{"compound": "rock-salt BaO", "space_group": "Fm-3m", "system": "interstitial Cu", "method": "the study of a defect (r2SCAN, against HSE06's band edges)", "defect formation energy (DFE) with E_F at the center of the band gap, under defect-favoring growth conditions [eV]": 2.47, "interstitial formation energy at mid-gap (elemental reference) [eV]": 2.47}